Simulation summary

When Al2BaGaInSr (Imm2) is calculated with rMS-RPBEl (remark: doubtful: it includes the strain energy of another functional's geometry), the energy relative to the composition-weighted average of BaSrGa2Al2 and BaSrIn2Al2 in their P4mm forms is 6.731 meV per atom.